## GdAu (Cmcm, no. 63)
DFT-r2SCAN results
mean atoms-in-molecules (AIM) charge on Gd: 1.58 e
mean atoms-in-molecules (AIM) charge on Au: -1.58 e

## La3Rh4In2 (C2/m)
DFT-r2SCAN results
Im ε_inter at ħω = 0.5 eV: 55
Im ε_inter at ħω = 0.75 eV: 38
Im ε_inter at ħω = 1 eV: 31
Im ε_inter at ħω = 1.25 eV: 26
Im ε_inter at ħω = 1.5 eV: 22
Im ε_inter at ħω = 2 eV: 18

## NbNi4Rh (F-43m)
DFT-r2SCAN results
T_Curie: 191 K
mean-field critical temperature: 253 K
Curie-Weiss temperature θ_CW: 249 K
width of the magnon spectrum: 523 meV

## Rb2YBiSe4 (P2/m)
r²SCAN+rVV10 results
ΔE_f: -1.48 eV per atom

## Sc3Ir2Zn3 (P-62m, no. 189)
DFT-r2SCAN results
main component V_zz of the EFG tensor at Sc: 5.37 ×10²¹ V/m²
η_Q(Sc): 0.17
Sc quadrupolar coupling magnitude: 28.6 MHz
maximum scandium nuclear quadrupole resonance (NQR) frequency: 6.11 MHz
main component V_zz of the EFG tensor at Zn: 6.85 ×10²¹ V/m²
η_Q(Zn): 0.32

## ZrCoRhAl (F-43m)
DFT-r2SCAN results
mean atoms-in-molecules (AIM) charge on Zr: 1.59 e
mean atoms-in-molecules (AIM) charge on Co: -0.84 e
mean atoms-in-molecules (AIM) charge on Rh: -2.12 e
mean atoms-in-molecules (AIM) charge on Al: 1.37 e

## FeH2P3O10 (P21/c)
r²SCAN+U results
hole effective mass along the b axis: 7.6 m_e
hole effective mass at 13 degrees from the crystallographic a direction: 22 m_e
effective mass of holes at 13° to the ab-plane normal: 43 m_e

## Rb2Cu2MnCl6 (C2/m, no. 12)
r²SCAN+U+rVV10 results
mean atoms-in-molecules (AIM) charge on Rb: 0.88 e
mean atoms-in-molecules (AIM) charge on Cu: 0.59 e
mean atoms-in-molecules (AIM) charge on Mn: 1.45 e
mean atoms-in-molecules (AIM) charge on Cl: -0.73 e

## K3BiPu2Te6 (C2/m, no. 12)
r²SCAN+rVV10 shifted to the HSE06 gap results
theoretical blueshift of the absorption onset from the bandgap: 0.06 eV
direct absorption onset at α = 10 μm⁻¹: 3.27 eV
589 nm absorption coefficient due to k-conserving transitions: 0.36 per μm
photovoltaic efficiency limit of a 0.5 μm film from direct optical transitions: 15.7 %

## ErNiNpO6 (P-31c, no. 163)
r²SCAN+U results
m* of holes parallel to the (001) plane: 12 m_e

## MgRh2Ga5 (Immm, no. 71)
DFT-r2SCAN results
energy width ΔE of the hyperbolic window: 0.00 eV
⟨ε_2^inter⟩ (800–2500 nm): 38

## KAlVBr6 (P-31c)
r²SCAN+U+rVV10 results
DOS effective mass m_d* of the conduction band: 0.66 m_e
conduction band effective density of states N_c at room temperature: 1.3e+19 cm^-3
energy offset of the next same-spin conduction band: 0.09 eV
effective mass (holes): 15 m_e
hole density-of-states effective mass: 12 m_e
N_V (300 K): 1e+21 cm^-3

## Y2UPuO8 (Pmmm, no. 47)
r²SCAN+U results
mean atoms-in-molecules (AIM) charge on Y: 2.27 e
mean atoms-in-molecules (AIM) charge on U: 3.01 e
mean atoms-in-molecules (AIM) charge on Pu: 2.51 e
mean atoms-in-molecules (AIM) charge on O: -1.26 e

## TaNbO2N2 (C2/m)
DFT-r2SCAN results
DOS effective mass m_d* of the conduction band: 2.7 m_e
conduction band effective density of states N_c at room temperature: 1.1e+20 cm^-3
energy separation to the next conduction band: 0.39 eV
effective mass (holes): 2.3 m_e
hole density-of-states effective mass: 5.9 m_e
N_V (300 K): 3.6e+20 cm^-3

## Pd2PtCu2Au2 (C2/m, no. 12)
DFT-r2SCAN results
modulus of rigidity: 44.9 GPa
tensile modulus: 124 GPa
Poisson's coefficient ν: 0.38
ρ: 14.8 g cm⁻³
K: 177 GPa
universal anisotropy: 1.3

## YScNiPt (F-43m, no. 216)
DFT-r2SCAN results
ħω_p (intraband, unscreened): 5.99 eV
lowest volume plasmon energy E_p: 12.28 eV
plasmonic quality factor −ε_1/ε_2 at 633 nm: 0.38
solar absorptance α_s (opaque): 40 %
light transmittance τ_v of a 10 nm layer: 45 %
⟨ε_2^inter⟩ (800–2500 nm): 14